Crystal, System, Theory, Remark, "ΔE_seg(Dy) relative to the middle of the film, < 0 if favorable [eV per Dy]"
unsupported (100) nanosheet comprising 6 cationic layers of orthorhombic Pca21-ZrO2, "polar axis along c, 1×2 supercell, clean surfaces, 2 Dy substituting for Zr in the outermost cation layer, 1 O vacancy, both per 51 Å² supercell", LDA on r²SCAN+rVV10 geometries, the same calculation in r2SCAN+rVV10 missed its lab check; the doped film is only metastable; the doped film is only metastable with the dopants in the middle; includes a rearrangement of a face with the dopants in the middle, -0.456